beta-magnesium chloride (P3̄m1)
functional: HSE06@PBE
calculated largest eigenvalue gap in the neighborhood of the Fermi level: 6.944 eV
calculated E_LUMO − E_HOMO: 6.944 eV
observed: MgCl2 (R-3m): band gap = 9.2 eV

La2TiBiO6 (R3)
functional: PBEsol
largest local spin magnetic moment μ_spin: 0.107 μB

ordered MoS₁.₂₅Te₀.₇₅ (P3m1), vanadium at the molybdenum position (site 4 of 4), 1-in-16 replacement
functional: LDA
remark: doubtful: it includes the strain energy of another functional's geometry
ΔE_sub: -0.2 eV

magnesium peroxide (Pa3̄), Liᵢ×, 24-atom simulation cell, Mg-rich chemical potentials
functional: LDA
defect formation energy: 1.5 eV